Within r²SCAN+rVV10, the reaction Ta-O-H* + SiH3(NiPr2) → Ta-O-SiH3* + HNiPr2 (next cycle's ligand exchange; following O-H* + TaCl5 → O-TaCl4* + HCl and then O-TaCl4* + H2O → O-TaCl3(OH)* + HCl and then O-TaCl3(OH)* + H2O → O-TaCl2(OH)2* + HCl and then O-TaCl2(OH)2* + H2O → O-TaCl(OH)3* + HCl and then O-TaCl(OH)3* + H2O → O-Ta(OH)4* + HCl; the grafted Ta is bonded to one O and one OH of the surface) on (101) surface of α-cristobalite SiO2 with 4.9 Q³ silanols per nm² (1.63 nm² supercell) (remark: this method missed its lab check on barriers; a barrierless path may exist; a higher saddle may lie on the way; the saddle covers only a later part of the step; the saddle covers only part of the step) is found to have a reverse activation energy relative to the adsorbed products of 0.42 eV.